First-principles data

With transition-state theory on rev-vdW-DF2//r2SCAN+rVV10, we obtain for the reaction Ru(EtCp)2 → C14H17Ru* + H* (by C-H scission; Ru(EtCp)2 = bis(ethylcyclopentadienyl)ruthenium) at a full inhibitor layer of imidazole (bound by imidazole → C3H3N2* + ½ H2; 4.4 per nm²) on Ru (0001), bare (in-plane cell area 1.57 nm², pressure of the gas 10 Pa) (remark: not checked against measurements; assumes that the H is carried off; the inhibitors move aside, over an unknown barrier; the top may be a constrained point on the way into the layer; with estimated vibrations) a log10 of the net rate per site in s⁻¹ at 150 °C, for this reaction in the absence of competing ones of -15.9, a log10 of the net rate per site in s⁻¹ at 250 °C, for this reaction in the absence of competing ones of -13.2 and a log10 of the net rate per site in s⁻¹ at 350 °C, for this reaction in the absence of competing ones of -11.3.
With transition-state theory on rev-vdW-DF2//r2SCAN+rVV10, we obtain for the reaction AlHMe2 → AlMe2* + H* (AlHMe2 = hydridodimethylaluminium) at a full inhibitor layer of aniline (bound by aniline → C6H6N* + ½ H2; 5.4 per nm²) on Cu (111), bare (in-plane cell area 1.48 nm², pressure of the gas 10 Pa) (remark: not checked against measurements; a lower path may exist; an inhibitor lifts off the surface, over an unknown barrier; assumes that the H is carried off; from a constrained structure, not a true saddle; includes a rearrangement of the surface; other bonds change too; the inhibitors move aside, over an unknown barrier; the top may be a constrained point on the way into the layer; with estimated vibrations) a log10 of the net rate per site in s⁻¹ at 150 °C, for this reaction in the absence of competing ones of -2.2, a log10 of the net rate per site in s⁻¹ at 250 °C, for this reaction in the absence of competing ones of -1.5 and a log10 of the net rate per site in s⁻¹ at 350 °C, for this reaction in the absence of competing ones of -1.0.
Calculations on the reaction O-H* + Hf(NMe2)4 → O-Hf(NMe2)3* + HNMe2 (Hf(NMe2)4 = tetrakis(dimethylamido)hafnium) at a full inhibitor layer of FC6H4NH2 (bound by FC6H4NH2 + OH* → C6H5NF* + H2O; 3.3 per nm²), less one molecule per cell, on OH-terminated amorphous HfO$_{2}$ (6.7 OH nm⁻²) (in-plane cell area 1.19 nm², pressure of the gas 10 Pa) with transition-state theory on HSE06-D3(BJ)//r2SCAN+rVV10 (remark: not checked against measurements; one patch of a glass that a learned potential made; with estimated vibrations) yield a log10 of the net rate per site in s⁻¹ at 150 °C, for this reaction in the absence of competing ones of 0.6, a log10 of the net rate per site in s⁻¹ at 250 °C, for this reaction in the absence of competing ones of -0.7 and a log10 of the net rate per site in s⁻¹ at 350 °C, for this reaction in the absence of competing ones of -1.5.
With transition-state theory on r2SCAN+rVV10, we obtain for the reaction Mo(C6H6)(C6H6·H)* + H2 → MoH(C6H6)* + C6H6·H2 on methylated amorphous SiO2 (a model of SiOCH), with 2.8 Si-CH3 and 1.4 OH per nm², carrying the product of O-H* + Mo(C6H6)2 → O-Mo(C6H6)(C6H6·H)* (in-plane cell area 1.45 nm², pressure of the gas 10 Pa) (remark: not checked against measurements; a lower path may exist; one patch of a glass that a learned potential made; the slab may have a lower form; with estimated vibrations) a log10 of the net rate per site in s⁻¹ at 150 °C, for this reaction in the absence of competing ones of -7.5, a log10 of the net rate per site in s⁻¹ at 250 °C, for this reaction in the absence of competing ones of -5.6, a log10 of the net rate per site in s⁻¹ at 350 °C, for this reaction in the absence of competing ones of -4.3 and a log10 of the net rate per site in s⁻¹ at 450 °C, for this reaction in the absence of competing ones of -3.3.
With transition-state theory on ωB97M-V//r2SCAN+rVV10, we obtain for the reaction Hf(MeCp)2Me(OMe) → Hf(MeCp)2(OMe)* + Me* (opening one of the surface's Si-N bonds; Hf(MeCp)2Me(OMe) = methoxo(methyl)bis(methylcyclopentadienyl)hafnium) on amorphous Si3N4 with 4.3 F and 4.3 NH per nm² (1.16 nm² cell, gas at 10 Pa) (remark: r2SCAN+rVV10 missed its lab check on sticking probabilities; its edge-sharing tetrahedra may be unusually reactive; one patch of a glass that a learned potential made; the product can fall back, so it assumes a further step that takes 1 s; the saddle may be that of another motion; the slab has a lower form; with estimated vibrations) a log10 of the net rate per site in s⁻¹ at 150 °C, for this reaction in the absence of competing ones of -7.9, a log10 of the net rate per site in s⁻¹ at 250 °C, for this reaction in the absence of competing ones of -7.2, a log10 of the net rate per site in s⁻¹ at 350 °C, for this reaction in the absence of competing ones of -7.4 and a log10 of the net rate per site in s⁻¹ at 450 °C, for this reaction in the absence of competing ones of -8.7.
With transition-state theory on r2SCAN+rVV10, we obtain for the reaction Mo(cht)(CO)3 → C10H7MoO3* + H* (by C-H scission, on the surface's metal atoms; Mo(cht)(CO)3 = tricarbonyl(cycloheptatriene)molybdenum) at a full inhibitor layer of ethanol (bound by EtOH → C2H5O* + ½ H2; 6.7 per nm²), less one molecule per cell, on clean (100) surface of TiN (in-plane cell area 1.78 nm², pressure of the gas 10 Pa) (remark: not checked against measurements; a product has no bond to the surface, and might desorb; assumes that the H is carried off; with estimated vibrations) a log10 of the net rate per site in s⁻¹ at 150 °C, for this reaction in the absence of competing ones of -23.6, a log10 of the net rate per site in s⁻¹ at 250 °C, for this reaction in the absence of competing ones of -19.7 and a log10 of the net rate per site in s⁻¹ at 350 °C, for this reaction in the absence of competing ones of -17.0.
With transition-state theory on rev-vdW-DF2//r2SCAN+rVV10, we obtain for the reaction Mo(C6H6)* + H2 → MoH(C6H6)* + H* (with that H on an atom that held the fragment) on amorphous WO3 with 4.1 OH per nm² (a model of tungsten's native oxide), carrying the product of Mo(C6H6)2 → Mo(C6H6)* + C6H6 (in-plane cell area 1.46 nm², pressure of the gas 10 Pa) (remark: not checked against measurements; a higher saddle may lie on the way; a lower path may exist; a spin crossing wasn't calculated; its electronic state is in doubt; one patch of a glass that a learned potential made; the precursor's own reaction is doubtful; the product can fall back, so it assumes a further step that takes 1 s; with estimated vibrations) a log10 of the net rate per site in s⁻¹ at 150 °C, for this reaction in the absence of competing ones of -12.3, a log10 of the net rate per site in s⁻¹ at 250 °C, for this reaction in the absence of competing ones of -11.7, a log10 of the net rate per site in s⁻¹ at 350 °C, for this reaction in the absence of competing ones of -11.3 and a log10 of the net rate per site in s⁻¹ at 450 °C, for this reaction in the absence of competing ones of -11.0.
Calculations on the reaction Ta(NtBu)(NMe2)3 → Ta(NtBu)(NMe2)2* + NMe2* (Ta(NtBu)(NMe2)3 = (tert-butylimido)tris(dimethylamido)tantalum) at a full inhibitor layer of butanethiol (bound by BuSH → C4H9S* + ½ H2; 6.1 per nm²) on bare W(110) (1.48 nm² cell, gas at 10 Pa) with transition-state theory on optB88-vdW//r2SCAN+rVV10 (remark: not checked against measurements; from a constrained structure, not a true saddle; the final products' energy is unknown; with estimated vibrations) yield a log10 of the net rate per site in s⁻¹ at 150 °C, for this reaction in the absence of competing ones of -103.4, a log10 of the net rate per site in s⁻¹ at 250 °C, for this reaction in the absence of competing ones of -85.0 and a log10 of the net rate per site in s⁻¹ at 350 °C, for this reaction in the absence of competing ones of -72.4.
Calculations on the reaction Ru(EtCp)2 → Ru(EtCp)* + EtCp* (Ru(EtCp)2 = bis(ethylcyclopentadienyl)ruthenium) at a full inhibitor layer of trimethoxy(propyl)silane (bound by Si(nPr)(OMe)3 → SiC6H15O3* + ½ H2; 1.4 per nm²) on Co (0001), bare (in-plane cell area 1.47 nm², pressure of the gas 10 Pa) with transition-state theory on rev-vdW-DF2//r2SCAN+rVV10 (remark: not checked against measurements; from a constrained structure, not a true saddle; the product can fall back, so it assumes a further step that takes 1 s; with estimated vibrations) yield a log10 of the net rate per site in s⁻¹ at 150 °C, for this reaction in the absence of competing ones of -10.1, a log10 of the net rate per site in s⁻¹ at 250 °C, for this reaction in the absence of competing ones of -10.7 and a log10 of the net rate per site in s⁻¹ at 350 °C, for this reaction in the absence of competing ones of -11.1.
Calculations on the reaction Si(OH)(OtBu)3 → Si(OtBu)3* + OH* (Si(OH)(OtBu)3 = tris(tert-butoxy)(hydroxy)silane) at a full inhibitor layer of (dimethylamino)trimethylsilane (bound by SiMe3(NMe2) → SiC5H14N* + ½ H2; 2.0 per nm²), less one molecule per cell, on Mo (110), bare (in-plane cell area 1.54 nm², pressure of the gas 10 Pa) with transition-state theory on rev-vdW-DF2//r2SCAN+rVV10 (remark: not checked against measurements; from a constrained structure, not a true saddle; the product can fall back, so it assumes a further step that takes 1 s; with estimated vibrations) yield a log10 of the net rate per site in s⁻¹ at 150 °C, for this reaction in the absence of competing ones of -3.7, a log10 of the net rate per site in s⁻¹ at 250 °C, for this reaction in the absence of competing ones of -6.1 and a log10 of the net rate per site in s⁻¹ at 350 °C, for this reaction in the absence of competing ones of -7.8.